Calculated properties

formula  symmetry  system  method  remark  substitution energy [eV]
MnBiVO5  P1, no. 1  Cu on the Mn site, substitution level 1/4  r2SCAN+rVV10  doubtful: it includes the strain energy of another functional's geometry  3.05
magnesium ferrite  P2/m, no. 10  Cd on the Fe site, substitution level 1/8  r2SCAN  doubtful: it includes the strain energy of another functional's geometry  2.63
4H-SiC  P63mc  Cd substituting for Si (site 2 of 2), 1 in 16  LAK  doubtful: it includes the strain energy of another functional's geometry  6.17
MnFeRh4Al2  P4/mmm, no. 123  Zn on the Rh site, substitution level 1/16  PBEsol  -  1.29
Co2Al5  P6_3/mmc, no. 194  Rh on the Co site (6-fold site), substitution level 1/8  PBEsol  -  -0.56
CaLa3Bi4  Pm-3m, no. 221  Y on the La site, substitution level 1/12  PBEsol  -  0.24
dolomite-type BaB2SnO6  -  vanadium on the Sn site, substitution level 1/4  AM05  doubtful: it includes the strain energy of another functional's geometry  -1.97
SrNi2Ga2  Cmme, no. 67  Pd on the Ni site (5-fold site), substitution level 1/12  r2SCAN  -  -0.99
Pd2InSb  P-6m2, no. 187  Mg on the In site, substitution level 1/8  HSE06  doubtful  -0.04
Nb3Ga2C  P4132  V substituting for Nb, 1 in 12  rVV10  -  0.32
In5Ga2P7  P1  Sn substituting for In (site 3 of 5), 1 in 10  vdW-DF  doubtful: it includes the strain energy of another functional's geometry  1.02
silver gallium telluride  P-4m2, no. 115  Pb on the Ag site, substitution level 1/8  LDA  doubtful: it includes the strain energy of another functional's geometry  0.95
Zr6PdIn  Pm-3, no. 200  Pb on the In site, substitution level 1/4  HSE06  -  0.02
palladium ditelluride  Pa-3, no. 205  Bi on the Te site, substitution level 1/16  r2SCAN  doubtful  -0.05
MgCd6ZnSe8  I-4m2, no. 119  Sb on the Se site (next to 3 Cd and 1 Mg), substitution level 1/16  r2SCAN+rVV10  doubtful  2.72
SnAl4O7  Pmn21  Bi substituting for Sn, 1 in 4  vdW-DF-cx  doubtful: it includes the strain energy of another functional's geometry  1.88
LaYAl2  P4/mmm, no. 123  Pb on the Al site, substitution level 1/16  HSE06  -  -0.03
TaMo2B2  P4/mbm, no. 127  C on the B site, substitution level 1/12  SG4  -  2.05
Cu2CdSiS3Se  Cm, no. 8  Cl on the S site (site 1 of 2), substitution level 1/12  MACE-MPA-0 (machine-learned potential)  -  0.15
Hf3ZrS2Se6  P3m1, no. 156  P on the S site (site 1 of 2), substitution level 1/8  PBEsol  doubtful: it includes the strain energy of another functional's geometry  2.36
CoNiCu3Al5  P4mm  Cd substituting for Al (site 5 of 5), 1 in 20  PBEsol  -  1.03
NaLi2CoF6  R3  Zn substituting for Li (6-fold site), 1 in 8  PBEsol  doubtful  0.61
ordered Ga0.75Al0.25As  P3m1, no. 156  Si on the As site (site 1 of 4), substitution level 1/16  LDA  doubtful: it includes the strain energy of another functional's geometry  1.22
Ag4TeO4S  P213  P substituting for S, 1 in 4  LDA  doubtful: it includes the strain energy of another functional's geometry  -2.02